cyclo[C(CH$_2$CH$_3$)(SiH)CHCHCHCH]* ⟶ cyclo[C(CH$_2$CH$_3$)(Si)CHCHCHCH]* + H* on NiSi$_2$(111) with Si termination was studied in optB88-vdW//rev-vdW-DF2 (remark: not checked against measurements), where its Δ$_r$E for separately adsorbed species equals 0.11 eV.
Within PBEsol on r2SCAN+rVV10 geometries, a free-standing (011) film of 8 cation layers cut from monoclinic (P21/c) HfO2 (with 4 H2O taken up on each face per 37 Å² cell) (remark: not checked against measurements) is found to have a total energy referenced to the bulk monoclinic (P21/c) crystal and isolated H$_2$O molecules at T = 0 K of -176.4 meV per cation.
A C substitutional on Se in ZnSe (zinc selenide) was studied in DD-RSH-CAM (remark: a further charge may be stable), where its highest stable charge state equals 0.00 e and its lowest stable charge state equals -2 e.
Within B3LYP-D4/C-PCM with no outer waters, the aqueous [In(HO$_2$)(H$_2$O)$_5$]²⁺ ion (octahedral, singlet, ligand bound by 1 O, protonated at O; ligand, in any protonation state: peroxide) is found to have a length of the O–H bond to the most positive H atom of 0.974 Å, a zero-point vibrational energy of 369.0 kJ mol⁻¹ and a CN_In of 6.
gaseous SbH2Et⁻ (doublet, anion of: ethyldihydridoantimony) was studied in ωB97X-D3(BJ) (remark: the ion is at best metastable), where its zero-point vibrational energy equals 2.020 eV.
The reaction O-H* + Ru(chd)(CO)3 → O-Ru(CO)3(chd·H)* (Ru(chd)(CO)3 = tricarbonyl(1,3-cyclohexadiene)ruthenium) on amorphous Ta$_2$O$_5$ with 4.7 OH/nm² (1.27 nm² supercell) was studied in r2SCAN+rVV10 (remark: one patch of a glass that a learned potential made; other bonds change too; the slab has a lower form), where its interatomic distance across the newly formed H–C bond in the relaxed product equals 1.09 Å and its interatomic distance across the newly formed Ru–O bond in the relaxed product equals 2.09 Å.
Within r2SCAN ΔSCF, a Ti atom (bonded to 1 O at 1.80 Å and 5 N at 2.09 to 2.24 Å; bonded to the added O; in the electrode's outer plane) at interstitial O (1.8 Å into the amorphous HfO2 from the electrode's outer plane) in a stack of amorphous HfO2 between TiN(001) electrodes with 5.2 more O per nm² (remark: atoms' shifts narrowly missed their lab check; one small model of the interface; the stack has a lower, rebuilt form; includes a wider rearrangement of the stack; atoms move off their sites) is found to have a Ti 2p core-level shift (CLS) referenced to the same atom in the defect-free cell of 0.00 eV.
Ag on Al's site in InAl3P4 [P-43m] (an ordered alloy) was studied in DFT-HSE06, where its E$_{ZPL}$ (electron capture, initial charge -1) equals 1.18 eV, its reorganisation energy λ for electron capture by a centre of charge -1 equals 0.17 eV, its mean phonon energy ħω for electron capture at q = -1 equals 35 meV, its lower limit on the Huang–Rhys factor for electron capture by a center of charge -1 equals 4.9, its classical barrier for electron capture by multiphonon emission at a center of charge -1 equals 1.46 eV and its PL peak position for radiative electron capture by the -1 charge state equals 1.00 eV.
Within RPBE//r2SCAN+rVV10, the reaction Al* + 3 F* + SiH4(g) → Al vacancy + AlHF2(g) + SiH3F(g) at a top Al atom (originally bonded to 5 F) on fivefold-coordinated site on the α-AlF$_3$ (01$\bar{1}$2) surface (1.92 nm² surface cell) (remark: r2SCAN+rVV10 missed its lab check on which materials etch) is found to have an overall reaction energy, normalised to the number of atoms removed of 3.69 eV.
Within r2SCAN-D4//rev-vdW-DF2, solid V(acac)2O (molecular crystal, space group P-1, 2 formula units per primitive cell) (remark: the same calculation in rev-vdW-DF2 missed its lab check on differences between like compounds) is found to have an electronic sublimation energy (no vibrational corrections) of 138.7 kJ mol⁻¹, a molar sublimation enthalpy Δ_subH_m(298 K) of 133.4 kJ mol⁻¹ and a D4 term of the sublimation energy excluding zero-point and thermal effects of 65.2 kJ mol⁻¹.
Within PBEsol + Kubo-Greenwood, site-exchange disorder in LiAl (lithium aluminide) [Fd$\bar{3}$m] (long-range order parameter S = 0.00, with 1 fully ordered and 0 fully disordered, static lattice, directionally averaged) (remark: not checked against measurements; a cell changed shape, which a film might not allow) is found to have a ρ$_0$ of 80.7 μΩ cm.
A Cl atom (bonded to Ta; Cl-Ta 2.26 Å) of intact adsorbed TaCl5 on amorphous SiO$_2$ with 4.1 OH groups/nm² (areal coverage of 0.69 per square nanometer) was studied in PBEsol ΔSCF on r2SCAN+rVV10 geometries (remark: not checked against measurements; one small patch, and a learned potential made the glass; the surface is metastable, as it has a lower form), where its E$_B$(Cl 2p3/2) − E$_B$(Cl 2p3/2 of gaseous TaCl$_5$, site bonded to Ta at 2.27 Å) equals -1.23 eV.
the gas-phase reaction AlHF2 → AlF2 + H was studied in a collision-limit estimate on PBE0-D3(BJ) with Lindemann falloff (remark: not checked against measurements), where its log10(k$_{max}$ / s⁻¹) at 300 °C in 100 Pa N$_2$, with k$_{max}$ an upper bound on the rate constant equals -18.3.
gaseous Ni(OMe) (name: methoxonickel) was studied in B2GP-PLYP-D3(BJ)//ωB97X-D3(BJ) (remark: not checked against measurements; a ground state's spin is unsure; spin-contaminated; an electronic state is unsure; not a one-electron transition, so may not be a spectrum's first strong band), where its vertical electron detachment energy of the anion equals 1.48 eV.
A pair made of a vacancy on the Si sublattice and a vacancy on the O sublattice in hafnon (hafnium silicate) (charge -3, spin 1/2, about Cs symmetry, nucleus: Si with 4 O at 1.62 Å, 3.64 Å from the atom with the most spin) was studied in DD-PBE0 on HSE06 geometries (remark: the isotropic part lacks core polarization), where its ²⁹Si a$_{iso}$ equals -19.5 MHz and its ²⁹Si anisotropic hyperfine parameter b (with A∥ = a + 2b) equals -0.95 MHz.
Within DFT-PBEsol, a (001) superlattice of rutile TiO2 and ZrO2 (1 and 1 cation planes in turn, stress-free, space group Cmc21, the ideal rutile cell's axes a ≤ b) (remark: not checked against measurements; the cell is polar, so this may be a frozen ferroelectric's response; undoped rutile TiO2 comes out much too soft) is found to have an ionic polarisation using formal charges of 23.5 μC cm⁻².